the aqueous cleavage of the Si-O bond of Si(OH)2F-OSi(OH)3 (a cluster model of SiO2) by acid hydrolysis with H3O⁺, 2 further explicit waters, etchant at 1 mol/L, associative path | PBE0-D3(BJ)/SMD//B3LYP-D4 (remark: this method missed its lab check; the change with temperature is unreliable; probably too high, as the hydronium must stay beside the bond) | per-bond log10 TST rate (rate in s⁻¹) for 1 M etchant at T = 80 °C: -1.3 | per-bond log10 TST rate (rate in s⁻¹) for 1 M etchant at T = 160 °C: -0.6
MgO (Fm-3m), Mn on Mg's site, net spin 3 μB at charge +2 and 4 μB at charge +1 | HISS + one-dimensional multiphonon theory with HSE06 coupling (remark: other routes probably dominate; such values missed their lab check badly, and real capture can be far faster) | direct non-radiative multiphonon capture cross-section for holes at 300 K, defect initially in charge state +1: 1.3e-22 cm²
silicon, Ni_Si, defect charge -1, spin moment 1 μ_B, 1×10²⁰ defects per cm³, phonon-electron scattering not included | HSE06 (partly with r²SCAN force constants) + T-matrix and Boltzmann transport (remark: the same calculation in r2SCAN missed its lab check on dopants that give free carriers; leaves out scattering by the defect's spin or reorientation; rough, as its electronic state depends on the k-points) | mean phonon-defect scattering rate at 1 THz (mass perturbation only): 0.033 ns⁻¹ | mean phonon-defect scattering rate at 1.5 THz (mass perturbation only): 0.19 ns⁻¹ | mean phonon-defect scattering rate at 2 THz (mass perturbation only): 0.75 ns⁻¹ | mean phonon-defect scattering rate at 3 THz (mass perturbation only): 11 ns⁻¹ | mean phonon-defect scattering rate at 4 THz (mass perturbation only): 50 ns⁻¹ | mean phonon-defect scattering rate at 6 THz (mass perturbation only): 26 ns⁻¹
the reaction Al(Me-amd)(CH3)2* → Al(CH3)2* + Me-amd* on Al-terminated Ni2Al3(10-11), Me-amd: N,N'-dimethylacetamidinate | rev-vdW-DF2 (remark: this method missed its lab check) | intrinsic activation energy of the surface step, from the adsorbed reactant: 0.53 eV | apparent activation barrier, referenced to the gas-phase reactant: -1.73 eV
a shorted capacitor of polar (Pca21) ZrO2 (001) between W(110) electrodes, 8 cation planes thick, bcc W strained to fit the film, abrupt single-domain model, polarization counted from cubic fluorite, with 1/2 H added for each outermost cation at its top interface, polarized toward the top interface, planes counted from the interface that the polarization points away from | r²SCAN+rVV10 (remark: not checked against measurements) | mean cation Bader charge q_Bader in cation plane 1: 2.46 e | mean cation Bader charge q_Bader in cation plane 2: 2.68 e | mean cation Bader charge q_Bader in cation plane 3: 2.68 e | mean cation Bader charge q_Bader in cation plane 4: 2.68 e | mean cation Bader charge q_Bader in cation plane 5: 2.68 e | mean cation Bader charge q_Bader in cation plane 6: 2.68 e
monoclinic ZrO2(-111) hydroxylated to 4.5 bridged OH groups/nm², surface Zr atom (bonded to 6 O, and to N of the adsorbate; 1.5 Å below the adsorbate-free surface's top heavy atom) beside intact adsorbed NEt3, areal coverage of 0.75 per square nanometer | r²SCAN+rVV10 | minimum bond distance r_min(Zr–O): 2.05 Å | maximum bond distance r_max(Zr–O): 2.35 Å | surface–adsorbate Zr–N bond length: 2.81 Å
polar orthorhombic hafnia (Pca21, #29), C_O–F_O center, charge 0, spin 1/2, on the O site with 3 Hf at a mean 2.10 Å and the O site with 4 Hf at a mean 2.18 Å, about C1 symmetry, nucleus: Hf with 6 O at 2.07 to 2.30 Å and 1 C at 2.23 Å, 2.23 Å from the atom with the most spin | PBEsol on HSE06 geometries (remark: this charge is never the stable one; the electron may be partly the host's own; the isotropic part lacks core polarization) | A_iso(¹⁷⁷Hf): 69.1 MHz | axial part (A∥ − A_iso)/2 of the ¹⁷⁷Hf hyperfine tensor: 12.3 MHz
In2O3 in the amorphous phase, In atom (bonded to 6 O; 2.15 Å from the defect) at an O vacancy (charge +2; the missing O was bonded to 4 In; nearest metals In at 2.1 Å, In at 2.3 Å, In at 2.6 Å, In at 2.7 Å and In at 3.3 Å) | r²SCAN (remark: such values missed their lab check, which had only other elements; a learned potential made the glass) | ¹¹⁵In quadrupole coupling C_Q (eQV_zz/h): -189 MHz | electric-field-gradient (EFG) asymmetry η: 0.31
the reaction Mo(N(CH3)2)4(NH2)* → Mo(N(CH3)2)4* + NH2* on Mo/N-terminated β-Mo2N(001) | harmonic transition-state theory on RPBE//rev-vdW-DF2 | log10 k_f(200 °C) in s⁻¹: 4.3 | log10 k_f(300 °C) in s⁻¹: 6.0 | log10 k_f(400 °C) in s⁻¹: 7.1 | 300 °C reverse rate constant per site at unit coverages, log10(k/s⁻¹): 4.6
amorphous In-Ga-Zn oxide (In:Ga:Zn = 1:3:2), O atom (neighbours Ga at 1.88 Å (which has 5 O), Zn at 1.99 Å (4 O), Ga at 2.09 Å (4 O), In at 2.24 Å (6 O); 3.84 Å from the defect) at interstitial H (charge -1; as H on metal; nearest metals Ga at 1.8 Å, In at 1.9 Å, Ga at 3.1 Å, Ga at 3.3 Å and Ga at 3.3 Å) | LAK ΔSCF on r²SCAN geometries (remark: not checked against measurements; a learned potential made the glass; usually not the lowest form at this charge; includes a lasting rearrangement of the glass; without the cell's charged background, about 0.2 eV higher per unit of positive charge) | O 1s XPS binding energy shift vs. the mean over O atoms in the defect-free film: -0.01 eV
InGaZnO4 in the amorphous phase, 16 O atoms (those within 4 Å of the defect) at an O vacancy holding one H (charge -1; as H on metal; the missing O was bonded to 1 In, 1 Ga and 1 Zn; nearest metals Zn at 1.7 Å, In at 1.9 Å, Ga at 2.3 Å, Ga at 2.6 Å and Ga at 3.1 Å) | r²SCAN (remark: not checked against measurements; a learned potential made the glass; it may ionize in a larger cell; metals trap two of the electrons, and in HSE06 such forms are almost never as stable as charge +1; without the cell's charged background, about 0.2 eV higher per unit of positive charge) | mean O 1s binding energy shift in the initial-state approximation, relative to the same atoms without the defect: -0.01 eV
the reaction Co(acac)3* → Co(acac)2* + acac* on Co/Si-terminated CoSi(100) precovered with 5.1 Cl per nm², 1.56 nm² cell, acac: acetylacetonate | RPBE//rev-vdW-DF2 (remark: only an estimate, as no saddle converged) | apparent activation barrier, referenced to the gas-phase reactant: 4.56 eV